We ran rev-vdW-DF2 on an ordered monolayer of the amine C18H39N (R-NH2 → RNH2*, R = octadecyl) on unmodified nickel (111) (5.5 × 10¹⁴ molecules/cm², 2 per cell) (remark: not checked against measurements; uncertain by about 0.2 μB) and found that its coating-induced spin moment change of the ferromagnetic slab is -0.2 μB per molecule.